compound & symmetry & theory & volume [Å³/atom] \\
\hline
As$_2$MgSi & Pna2$_1$ & DFT-r2SCAN & 23 \\